## Cd2 Hg3 S6 Zn1 in Cm
r2SCAN results
mean atomic volume: 24.6 Å3/atom

## Al1 Ir1 Mn1 Pt1 in F-43m
r2SCAN results
lowest optical phonon frequency at Γ (imaginary shown as negative): 142.0 1/cm

## HfPd5Al in P4/mmm
SevenNet-0 (machine-learned potential) results
mean atomic volume: 16.5 Å3/atom

## Cr2 Pt1 in Fd-3m
optPBE-vdW results
bulk modulus: 246 GPa